| Compound | Space group | Method | Depth of the other spin channel's band edge below the valence band maximum [eV] | Energy separation between the spin-up and spin-down conduction band minima [eV] |
|---|---|---|---|---|
| LiPuF6 | R-3, rhombohedral | r2SCAN+U | 0.85 | 0.35 |